Q: What does RPBE give for NbSi2 in P6222, No. 180 (C40-type structure, tensile axis [10-10], uniaxial stress state)?
A: The true stress σ at a tensile strain of 1% is 3.01 GPa, the true stress σ at a tensile strain of 2.5% is 7.09 GPa, the true stress σ at a tensile strain of 5% is 12.8 GPa, the true stress σ at a tensile strain of 7.5% is 17.2 GPa, the true stress σ at a tensile strain of 10% is 20.4 GPa and the true stress σ at a tensile strain of 12.5% is 22.5 GPa.